Q: What does DFT (r2SCAN) give for the (2 0 1) Sc4As3Se surface (Cmmm)?
A: The surface energy is 0.67 J/m2.

Task: estimate the r2SCAN+rVV10 result for RhSbS (P2_13).
Answer: bulk modulus 137 GPa

Q: What does hybrid DFT (HSE06) give for Bi2In4Se9 (P-3c1)?
A: The calculated band gap is 1.29 eV.

Task: estimate the r2SCAN+rVV10 result for Na2PtTe2 (Cmc2_1).
Answer: calculated least direct gap 1.51 eV

Q: What does Boltzmann equation in PET-MAD, on a structure that the potential relaxed and DFT didn't give for ScGa(BO3)2 (R-3) (temperature: 300)?
A: The mean lattice thermal conductivity at 300 K by the Boltzmann equation in a learned potential is 13.25 W/(m K), the lattice thermal conductivity in its best direction at 300 K by the Boltzmann equation in a learned potential is 13.63 W/(m K), the lattice thermal conductivity in its worst direction at 300 K by the Boltzmann equation in a learned potential is 12.50 W/(m K), the ratio of the best direction's lattice thermal conductivity to the worst's at 300 K by the Boltzmann equation in a learned potential is 1.09, the mean lattice thermal conductivity with one isotope of each element at 300 K by the Boltzmann equation in a learned potential is 13.43 W/(m K) and the mean width of the phonons, as a share of their frequency, at 300 K by the Boltzmann equation in a learned potential is 1.20 %.

Q: What does AMSET without the carriers' screening of phonons (r2SCAN's bands fitted to HSE06's, with spin-orbit coupling) give for NaGaW2O8 (C2/c) (temperature: 900, bands: hse06, carriers: electrons, doping: 19)?
A: The Seebeck coefficient with 10¹⁹ electrons per cm³ at 900 K by AMSET is -559 μV/K, the peak power factor with electrons at 900 K by AMSET is 1.6 μW/(cm K²), the peak power factor with electrons at 900 K by AMSET along the best axis is 2.9 μW/(cm K²), the ratio of the best axis's peak power factor with electrons at 900 K by AMSET to the worst axis's at that doping is 4.2 and the peak figure of merit with electrons at 900 K for an assumed lattice is 0.14.

Task: estimate the r2SCAN+rVV10 result for CaSb4Te7 (P-3m1).
Answer: density 5.98 g/cm³, energy above competing phases 21 meV/atom and cohesive energy 2.98 eV/atom

Task: estimate the hybrid DFT (HSE06) result for Cu2CdSiSe3S (Cm).
Answer: net magnetic moment 0.00 μB/atom

Q: What does hybrid DFT (HSE06) give for Hf3GeO8 (I-42m)?
A: The calculated band gap is 6.39 eV.

Task: estimate the DFT (r2SCAN) result for MgSn3 (Pm-3m).
Answer: formation energy 0.09 eV/atom

Task: estimate the DFT (r2SCAN) result for Y4Bi3Te (I4/mmm).
Answer: spin polarisation of the current, negative for the minority spin 0.00 %, lowest plasma frequency of any direction 3.27 eV, highest plasma frequency of any direction 3.34 eV, resistivity times mean free path 32.0 10⁻¹⁶ Ω m², resistivity times mean free path, along the best axis 30.8 10⁻¹⁶ Ω m² and resistivity times mean free path, along the worst axis 34.9 10⁻¹⁶ Ω m²

Q: What does DFT (r2SCAN) give for ordered Mg0.25Cd0.75Se (P-43m)?
A: The lattice thermal conductivity in its best direction at 300 K by the Boltzmann equation in r2SCAN is 5.31 W/(m K).

Task: estimate the DFT (r2SCAN) result for Mn3Al2Ge (C2/m) (no spin).
Answer: volume 12.2 Å³/atom

Task: estimate the Boltzmann equation in PBEsol result for MgCdSn2P4 (I-4) (temperature: 300).
Answer: mean lattice thermal conductivity at 300 K by the Boltzmann equation in PBEsol 12.76 W/(m K), lattice thermal conductivity in its worst direction at 300 K by the Boltzmann equation in PBEsol 12.70 W/(m K), ratio of the best direction's lattice thermal conductivity to the worst's at 300 K by the Boltzmann equation in PBEsol 1.01, mean width of the phonons, as a share of their frequency, at 300 K by the Boltzmann equation in PBEsol 0.62 % and share of the lattice thermal conductivity that is tunnelling between modes at 300 K by the Boltzmann equation in PBEsol 0.42 %

Task: estimate the DFT (r2SCAN) result for keithconnite (Pd20Te7).
Answer: width of the hyperbolic range of photon energy 0.00 eV, chroma C* 4, lightness L* 77, redness a* 2, yellowness b* 4 and least plasma energy over polarisations 2.14 eV

Task: estimate the r2SCAN, Reuss's bound at 300 K result for ZnAl2 (P-3m1).
Answer: Reuss bulk modulus at 300 K by r2SCAN 83.1 GPa

Q: What does DFT (r2SCAN) give for CaZn(CO3)2 (R-3)?
A: The formation energy is -2.00 eV/atom.

Q: What does hybrid DFT (HSE06) give for CsIn5S8 (C2/m)?
A: The complexity factor of the holes in HSE06 is 4.0, the hole mass in HSE06, in the lightest direction is 0.82 mₑ, the hole mass in HSE06, in the heaviest direction is 2.88 mₑ, the least vertical distance from the holes' band to the next, near its edge, in HSE06 is 0.06 eV, the assured complexity factor of the holes in HSE06 is 3.1 and the assured density-of-states mass of the holes in HSE06 is 2.77 mₑ.

Task: estimate the optB86b-vdW result for W2Si (I4/mcm).
Answer: volume 14.5 Å³/atom

Q: What does Meep, on r2SCAN+U with the gap of HSE06 give for Fe3Si2O8 (P2_1/c)?
A: The wire-grid extinction ratio at 365 nm is 2.6 dB and the wire-grid transmittance at 365 nm is 87 %.

Q: What does r2SCAN+rVV10 give for the (2 0 1) Li4CdIn3 surface (P-4m2)?
A: The surface energy is 0.84 J/m2.

Task: estimate the derived from Eliashberg theory (on r2SCAN's linear response, with PBEsol's spin-orbit correction) result for In3SbTe2 (IST) (I4/mmm) (spin-orbit: if heavy).
Answer: thermodynamic critical field at 0 K 3 mT

Q: What does DFT (r2SCAN) give for Cu2Al3 (P-3m1)?
A: The shear modulus is 65 GPa and the Young's modulus is 165 GPa.

Task: estimate the Boltzmann equation in r2SCAN+D4 result for GeTeS (P2_1/c).
Answer: share of the lattice thermal conductivity that is tunnelling between modes at 300 K by the Boltzmann equation in r2SCAN 6.55 %, mean lattice thermal conductivity at 300 K by the Boltzmann equation in r2SCAN 1.05 W/(m K), mean width of the phonons, as a share of their frequency, in r2SCAN with dispersion forces at 300 K 2.1 %, lattice thermal conductivity in its worst direction at 300 K by the Boltzmann equation in r2SCAN 0.53 W/(m K) and ratio of the lattice thermal conductivity in r2SCAN with dispersion forces at 300 K in the best direction to that in the worst 3.06

Q: What does r2SCAN+rVV10 give for trigonal GST-147?
A: The shear modulus is 22.7 GPa and the Young's modulus is 55.6 GPa.

Task: estimate the DFT (r2SCAN) result for La3Ge2Cl (Immm).
Answer: net magnetic moment 0.00 μB/atom

Task: estimate the Boltzmann equation in r2SCAN, with Br's mass set to 35.5 result for antiperovskite lithium oxybromide (temperature: 300, mass of: Br, mass: 35.5).
Answer: mean lattice thermal conductivity at 300 K by the Boltzmann equation in r2SCAN, with one element's mass changed 6.68 W/(m K), lattice thermal conductivity in its best direction at 300 K by the Boltzmann equation in r2SCAN, with one element's mass changed 6.68 W/(m K), lattice thermal conductivity in its worst direction at 300 K by the Boltzmann equation in r2SCAN, with one element's mass changed 6.68 W/(m K), ratio of the best direction's lattice thermal conductivity to the worst's at 300 K by the Boltzmann equation in r2SCAN, with one element's mass changed 1.00, mean lattice thermal conductivity with one isotope of each element at 300 K by the Boltzmann equation in r2SCAN, with one element's mass changed 6.82 W/(m K) and mean width of the phonons, as a share of their frequency, at 300 K by the Boltzmann equation in r2SCAN, with one element's mass changed 2.96 %

Task: estimate the DFT (r2SCAN) result for Sr2GeO4 (strontium orthogermanate) (P2_1/c).
Answer: lattice thermal conductivity along a at 300 K by the Boltzmann equation in r2SCAN 1.77 W/(m K), lattice thermal conductivity along b at 300 K by the Boltzmann equation in r2SCAN 2.49 W/(m K), lattice thermal conductivity along c at 300 K by the Boltzmann equation in r2SCAN 1.79 W/(m K), free path beyond which half of the heat is carried at 300 K by the Boltzmann equation in r2SCAN 14.6 nm, mean lattice thermal conductivity with one isotope of each element at 300 K by the Boltzmann equation in r2SCAN 2.00 W/(m K) and share of the heat-carrying phonons' scattering that is by four-phonon collisions at 300 K by the Boltzmann equation in r2SCAN 10.1 %

Task: estimate the r2SCAN+rVV10 result for Cu2HgSiTe3Se (Cm).
Answer: net magnetic moment 0.00 μB/atom

Task: estimate the r2SCAN+rVV10 result for Dy2(CN2)NCl (Cmmm).
Answer: density 6.40 g/cm³ and energy above competing phases -19 meV/atom

Q: What does G0W0 from r2SCAN (with r2SCAN's spin-orbit coupling added) give for InSbSe3 (Pnma)?
A: The calculated least direct gap by G0W0 with spin-orbit coupling is 1.73 eV and the calculated excess of the least direct gap over the band gap by G0W0 with spin-orbit coupling is 0.19 eV.

Task: estimate the DFT (r2SCAN) result for the (10-11) Zr6ON surface (P-31c).
Answer: surface energy 2.02 J/m2